Calculated properties

* rhombohedral Ga₇N₂P₅ in R3m, (0001) in-plane biaxial strain of +1.5%, no out-of-plane cell relaxation: GGA-PBEsol E(ε) − E(0) 5.345 meV/atom, direction-averaged in-plane stress σ_ip (positive for tension) 3.220 GPa
* monoclinic O₆Si₂Ti in C2, -3% isotropic strain within the (001) plane: rigid-ion Morse (force field) E(ε) − E(0) 5.705 meV/atom, direction-averaged in-plane stress σ_ip (positive for tension) -2.230 GPa